We ran transition-state theory on optB88-vdW//r²SCAN+rVV10 (no better than guessing on published processes) on the initial uptake of isopropoxodimethylaluminium after the inhibitor aniline (100 Pa; a layer with a one-molecule gap in each cell wherever it stays) on clean (110) surface of tungsten in comparison with amorphous SiO₂ bearing 4.1 OH per square nanometer (P_prec = 10 Pa) (remark: r2SCAN+rVV10 missed its lab check on sticking probabilities; first steps on ideal surfaces, not a film's selectivity; one patch of a glass that a learned potential made; the reference surface relaxed to a lower form; the slab has a lower form; this approach missed its lab check on selectivity; uptake on SiO2 may be too high; uptake on W(110) may be too high) and found that its log10 of the relative uptake rate on W(110) versus SiO₂ at 150 °C is 0.0, its log10 of the relative uptake rate on W(110) versus SiO₂ at 250 °C is 0.0 and its log10 of the relative uptake rate on W(110) versus SiO₂ at 350 °C is 0.0.